Simulation summary

According to r²SCAN, Y3MgC in Pm-3m, No. 221 has a mean Bader basin volume V_Bader of Y of 20.5 Å3, a mean Bader basin volume V_Bader of Mg of 41.0 Å3 and a mean Bader basin volume V_Bader of C of 21.9 Å3.